Compound & Space group & Functional & Mean distance from Al to its 8 nearest neighbours [Å] \\
\hline
Ga2AlRh3Ir3Sc3 & #44 & r²SCAN & 2.669 \\
Ga2AlZn3Ir6 & #71 & r²SCAN & 2.601 \\